DFT results

compound; symmetry; case; theory; remark; result
Ge; Fd-3m; Pd on Ge's site at the 30° Shockley partial, Burgers vector 1/6⟨112⟩, line along ⟨110⟩, glide plane (111), core structure: glide set, with its core atoms paired along the line, one defect per 16.1 Å of line; dielectric-dependent r²SCAN hybrid on r²SCAN geometries; "the same calculation in r2SCAN missed its lab check in Si; an electronic state is unsure"; defect–dislocation interaction energy at EF = Eg/2 above the VBM, attraction counted as positive, charge -1 at the core and 0 in bulk 1.10 eV
cubic CSi; F-43m; Ti substituting for Si at the Si core of a 30° Shockley partial, Burgers vector 1/6⟨112⟩, line along ⟨110⟩, glide plane (111), core structure: glide set, with its core atoms paired along the line, one defect per 12.3 Å of line; r²SCAN; this method missed its lab check in Si; "defect–dislocation interaction energy, attraction counted as positive, Fermi energy 0.49 eV above the valence band edge 0.68 eV; defect–dislocation interaction energy, attraction counted as positive, Fermi energy 1.72 eV above the valence band edge 0.64 eV"